MgB7 (space group Cmmm)
functional: PBE
crystal density: 2.45 g/cc
atomization energy per atom: 5.62 eV/atom
DOS at EF: 0.00 per eV per atom
observed: MgB7 (MgAlB14 type, Imma): density = 2.59 g/cm³ (powder)